Ti2MoMn in Fm-3m, No. 225 was studied in GGA-PBEsol, where its ρ_calc equals 7.21 g cm⁻³, its energy relative to the most stable decomposition products equals 101 meV atom⁻¹ and its density of states at the Fermi energy equals 1.63 per eV per atom. In2V2Te5 in P3m1 was studied in r2SCAN+rVV10, where its cell volume per atom equals 29.1 Å³ per atom. Within GGA-PBEsol, Au5Ge3F in P1 is found to have a formation enthalpy of -0.25 eV per atom. Within r²SCAN, Hf7VPd8InSn7 in F-43m, No. 216 is found to have a ρ_calc of 10.27 g cm⁻³, an energy relative to the most stable decomposition products of 65 meV atom⁻¹ and an energy of cohesion of 5.13 eV per atom. Within r²SCAN, MoPdAg2 in P21/m is found to have a magnetic moment per atom of 0.00 μB/atom. NaCo3Ru4O12 in Im-3, No. 204 was studied in r²SCAN, where its max. atomic moment equals 1.83 Bohr magnetons, its volume magnetization μ0M equals 0.00 T and its absolute DOS spin polarization at EF equals 100 %. Within r2SCAN+U, Ni2IrO5 in P-1 is found to have a ρ_calc of 8.26 g cm⁻³, an energy relative to the most stable decomposition products of 47 meV atom⁻¹ and a density of states at the Fermi energy of 0.33 per eV per atom. a (10-13)-oriented Li5MgSbTe2 surface in P-3m1, No. 164 was studied in r2SCAN+rVV10, where its surface energy σ equals 0.44 J/m2. La12Fe6Sn in Im-3, No. 204 was studied in GGA-PBEsol, where its ρ_calc equals 7.10 g cm⁻³, its energy relative to the most stable decomposition products equals 110 meV atom⁻¹ and its density of states at the Fermi energy equals 1.10 per eV per atom. BaAl2O3(TeO3) in P-1, No. 2 was studied in r²SCAN, where its cell volume per atom equals 13.7 Å³ per atom. Within HSE, Bi2B6O9 in C2 is found to have a calculated direct band gap of 1.08 eV. ScOs2Sb in Fm-3m, No. 225 was studied in r²SCAN, where its modulus of rigidity equals 117 GPa and its Young's modulus equals 300 GPa. Within r²SCAN, Co3In4Ga3 in Im-3m, No. 229 is found to have a ρ_calc of 7.84 g cm⁻³, an energy relative to the most stable decomposition products of 129 meV atom⁻¹, an energy of cohesion of 3.21 eV per atom and a density of states at the Fermi energy of 0.40 per eV per atom. FePtSi2 in P21/c (double counting: fixed, bands: pbesol, kelvin: 600) was studied in PBEsol+DMFT at 600 K with a fixed double counting, paramagnetic, where its band gap of the paramagnetic state from DMFT equals 0.0 eV, its DMFT mass enhancement equals 1.80, its Sommerfeld parameter γ per f.u. in dynamical mean-field theory (DMFT) equals 15.5 mJ/(mol K²), its largest persistent on-site moment along one axis in the paramagnetic DMFT solution equals 0.50 Bohr magnetons and its largest DMFT instantaneous on-site magnetic moment (z component) equals 1.70 Bohr magnetons. Within r²SCAN, BaMnIn3 in Pm-3m, No. 221 is found to have a bulk modulus B of 41 GPa. Fe3InO6 in Ia-3, No. 206 was studied in r2SCAN+U, where its formation enthalpy equals -1.71 eV per atom. The (110) surface of Fe11Co2Pt3 in Pm-3m was studied in r²SCAN, where its surface energy σ equals 2.23 J/m2. BaCaRe2O6 in Pmc21 was studied in HSE, where its cell volume per atom equals 12.5 Å³ per atom. PtTi2O6 in Pnc2 was studied in r²SCAN, where its magnetic moment per atom equals 0.00 μB/atom. NiAu4S3 in P63/mmc, No. 194 was studied in r2SCAN+rVV10, where its magnetic moment per atom equals 0.00 μB/atom. a (103)-oriented Ti2MnNiSi2 surface in Pmn21, No. 31 was studied in r2SCAN+rVV10, where its surface energy σ equals 2.52 J/m2. Within r²SCAN, iron monoboride in I41/amd, No. 141 is found to have a magnetic moment per atom of 1.06 μB/atom. Measurements on FeB (FeB type, Pnma) find a saturation moment per atom of 0.56 μB (bulk magnetic measurements). Within r²SCAN, Mo4RuB4 in C2/m is found to have a formation enthalpy of -0.44 eV per atom. ZrTi3Cr2Mn3Fe3 in P3m1, No. 156 was studied in r²SCAN, where its ρ_calc equals 6.68 g cm⁻³, its energy relative to the most stable decomposition products equals 95 meV atom⁻¹, its energy of cohesion equals 4.27 eV per atom and its density of states at the Fermi energy equals 0.65 per eV per atom.